Computed values

r2SCAN+rVV10//rev-vdW-DF2 run on reaction Zr(CH3O)(MeCp)(CH3)* → Zr(CH3O)(CH3)* + (MeCp)* on Si-terminated ZrSi2(021) (axes c < a < b) (remark: the same calculation in rev-vdW-DF2 missed its lab check) finished: activation energy from the adsorbed reactant = 2.19 eV
rev-vdW-DF2 run on reaction MoO2(acac)2* → MoO(acac)2* + O* on Mo(321) precovered with 5.4 CO per nm², 1.67 nm² cell, acac: acetylacetonate (remark: this method missed its lab check on clean surfaces' barriers; the surface itself rearranges; the layer rearranges into a higher form than its reference, and a lower one may exist) finished: activation energy from the adsorbed reactant = 0.57 eV, ETS relative to the gas-phase reactant = -4.38 eV
optB88-vdW//rev-vdW-DF2 run on surface reaction TaI5_ad → TaI4_ad + I_ad on Si-terminated TaSi2(10-12) in the presence of 7.9 coadsorbed Cl per nm², 1.53 nm² cell (remark: the same calculation in rev-vdW-DF2 missed its lab check on clean surfaces' barriers; the surface itself rearranges; the layer rearranges into a lower form than its reference; an adsorbed state may be short-lived; counts from the reactant's rearranged layer; the top may be too high, as its layer is in a higher form than the reactant's; may include a further rebuilding of the surface; only an estimate, as no saddle converged) finished: activation energy from the adsorbed reactant = 0.84 eV
r2SCAN+rVV10//rev-vdW-DF2 run on CH3OH* → CH2OH* + H* on Ru(0001) precovered with 2.9 PF3/nm², 1.02 nm² cell (remark: the same calculation in rev-vdW-DF2 missed its lab check on clean surfaces' barriers) finished: activation energy from the adsorbed reactant = 0.69 eV, ETS − E(separately adsorbed products) = 0.91 eV, coverage-induced shift of the transition-state energy from its clean-surface value, both relative to the gas phase = -0.11 eV
rev-vdW-DF2 run on CH3* → CH2* + H* step on RhAl(110) with Al/Rh termination and a CH3 precoverage of 7.9 nm⁻², 1.01 nm² cell (remark: this method missed its lab check on clean surfaces' barriers) finished: activation energy from the adsorbed reactant = 0.83 eV, ETS − E(separately adsorbed products) = 0.57 eV, coverage-induced shift of the transition-state energy from its clean-surface value, both relative to the gas phase = 1.17 eV
optB88-vdW//rev-vdW-DF2 run on CHCHCCHCHC* → CHCHCCHCH* + C* on Rh(100) (remark: the same calculation in rev-vdW-DF2 missed its lab check) finished: activation energy from the adsorbed reactant = 0.81 eV
rev-vdW-DF2 run on cleavage of hydrogen from surface-bound HCO, with CO and H both staying adsorbed, on Mo5Si3(110) terminated by silicon (remark: this method missed its lab check) finished: activation energy from the adsorbed reactant = 0.73 eV
optB88-vdW//rev-vdW-DF2 run on cleavage of hydrogen from surface-bound CH3CH(CH3)CH3, with CH3CH(CH2)CH3 and H both staying adsorbed, on NiAl(100) terminated by aluminum (remark: the same calculation in rev-vdW-DF2 missed its lab check) finished: activation energy from the adsorbed reactant = 1.06 eV, ETS relative to the gas-phase reactant = 0.61 eV
RPBE//rev-vdW-DF2 run on N2H4* → NH2NH* + H* on Ir(211) precovered with 1.8 CH2CHCH2/nm², 1.09 nm² cell finished: activation energy from the adsorbed reactant = 0.62 eV, ETS − E(separately adsorbed products) = 1.31 eV, coverage-induced shift of the transition-state energy from its clean-surface value, both relative to the gas phase = 0.50 eV
rev-vdW-DF2 run on the reaction SiH3Cl* → SiH2Cl* + H* on Ni/Si-terminated NiSi(111) precovered with 1.9 Me-amd per nm², 1.54 nm² cell, Me-amd: N,N'-dimethylacetamidinate (remark: this method missed its lab check on clean surfaces' barriers; an adsorbed state may be short-lived; the layer rearranges into a higher form than its reference, and a lower one may exist; the search may have missed a lower arrangement of the layer; the barrier may be too low, as DFT didn't follow the whole path; getting through the layer probably has a higher barrier) finished: activation energy from the adsorbed reactant = 0.14 eV
RPBE//rev-vdW-DF2 run on elementary step cyclo[CH2CH2CH2CH2CH2CH2]* → cyclo[CH2CH2CH2CH2CH2CH]* + H* on C54-type TiSi2(131) with mixed Si/Ti termination (lattice setting a < b < c) finished: activation energy from the adsorbed reactant = 1.20 eV, ETS relative to the gas-phase reactant = 1.25 eV
rev-vdW-DF2 run on reaction CN* → C* + N* on Sc/Si-terminated ScSi(010) (axes c < a < b) (remark: this method missed its lab check) finished: activation energy from the adsorbed reactant = 1.95 eV